Computed values

rhombohedral Al$_3$AsSe$_3$ (R3m)
functional: PET-OMat-S (machine-learned potential)
lowest Γ-point phonon frequency excluding acoustic modes (imaginary reported as negative): 25.73 cm⁻¹

PbSiO3 (Pm-3m)
functional: vdW-DF2
isotropic Poisson ratio (VRH): 0.259
polycrystalline longitudinal sound velocity: 6.147 km/s
aggregate shear-wave velocity V$_S$: 3.505 km/s
θ$_D$ from elastic constants: 517.1 K

hexagonal titanium orthosilicate (TiSiO$_4$) (P6$_3$), at the lattice parameters of GeSiO$_4$
functional: PBE
remark: doubtful
average electron effective mass: 4.04 m_e

Ga6As5Sb (Cm)
functional: GFN1-xTB (tight binding)
remark: without LO-TO splitting
highest Γ-point phonon frequency: 234 cm⁻¹